DFT results

r2SCAN gives the Hf-Ru-Al compound HfRuAl (No. 63) a total DOS at the Fermi energy calculated with SOC of 0.52 per eV per atom and an atomization energy per atom with SOC of 5.93 eV atom⁻¹.
r2SCAN gives the zirconium cobalt iridium silicide Zr2CoIr3Si4 (No. 115) a total DOS at the Fermi energy calculated with SOC of 0.43 per eV per atom and an atomization energy per atom with SOC of 6.26 eV atom⁻¹.
r2SCAN predicts that the Ba-Ag-Au compound Ba7AgAu4 (No. 8) has a total DOS at the Fermi energy calculated with SOC of 0.67 per eV per atom.
r2SCAN gives La8CoPdPt2 (P2/m) a total DOS at the Fermi energy calculated with SOC of 0.69 per eV per atom.
r2SCAN gives the Sc-Ir-Al compound ScIrAl (No. 62) a total DOS at the Fermi energy calculated with SOC of 0.67 per eV per atom and an atomization energy per atom with SOC of 5.65 eV atom⁻¹.
r2SCAN predicts that the magnesium palladium telluride Mg2Pd5Te (No. 55) has a total DOS at the Fermi energy calculated with SOC of 0.44 per eV per atom.
r2SCAN gives the sodium neptunium fluoride NaNp2F8 (No. 2) a total DOS at the Fermi energy calculated with SOC of 0.74 per eV per atom.
r2SCAN gives MnPd4Au4 (I4/mmm) a total DOS at the Fermi energy calculated with SOC of 0.35 per eV per atom.
r2SCAN predicts that the Y-Ir-Pt-Ga compound Y2IrPtGa4 (No. 38) has a total DOS at the Fermi energy calculated with SOC of 0.49 per eV per atom.
r2SCAN predicts that the Sc-Ti-Ir-Zn compound ScTiIrZn (No. 216) has a total DOS at the Fermi energy calculated with SOC of 0.52 per eV per atom and an atomization energy per atom with SOC of 4.78 eV atom⁻¹.
r2SCAN gives Hf3Ru3GeAs2 (P-62m) a total DOS at the Fermi energy calculated with SOC of 0.45 per eV per atom.
r2SCAN predicts that the La-Pt-Au compound La4PtAu3 (No. 25) has a total DOS at the Fermi energy calculated with SOC of 0.76 per eV per atom.
r2SCAN gives the titanium nickel antimonide TiNi14Sb (No. 123) a total DOS at the Fermi energy calculated with SOC of 1.13 per eV per atom.
r2SCAN gives CaPdAu2 (R-3m) a total DOS at the Fermi energy calculated with SOC of 0.30 per eV per atom.
r2SCAN+rVV10 predicts that BiSbAs2 (No. 6) has a total DOS at the Fermi energy calculated with SOC of 0.09 per eV per atom.
r2SCAN gives the W-Pd-Zn compound WPd6Zn (No. 123) a total DOS at the Fermi energy calculated with SOC of 0.34 per eV per atom.
r2SCAN+rVV10 gives the neodymium promethium indium telluride Nd2PmIn3Te6 (No. 12) a total DOS at the Fermi energy calculated with SOC of 0.03 per eV per atom.
r2SCAN predicts that the Ca-Rh-Ga-Sn compound Ca2Rh2GaSn3 (No. 8) has a total DOS at the Fermi energy calculated with SOC of 0.40 per eV per atom.
r2SCAN+rVV10 gives HfTiCBr2 (No. 156) a total DOS at the Fermi energy calculated with SOC of 0.19 per eV per atom.
r2SCAN gives the V-W-Pt compound VWPt14 (No. 123) a total DOS at the Fermi energy calculated with SOC of 0.96 per eV per atom and an atomization energy per atom with SOC of 5.50 eV atom⁻¹.
r2SCAN gives the hafnium vanadium germanide Hf2V3Ge4 (No. 14) a total DOS at the Fermi energy calculated with SOC of 0.52 per eV per atom.
r2SCAN predicts that the Mg-Cu-Au compound MgCuAu2 (No. 225) has a total DOS at the Fermi energy calculated with SOC of 0.28 per eV per atom.
r2SCAN predicts that the palladium platinum arsenide PdPt5As (No. 123) has a total DOS at the Fermi energy calculated with SOC of 0.78 per eV per atom.
r2SCAN predicts that the Sr-Mg-Sn compound Sr2MgSn2 (No. 12) has a total DOS at the Fermi energy calculated with SOC of 0.11 per eV per atom.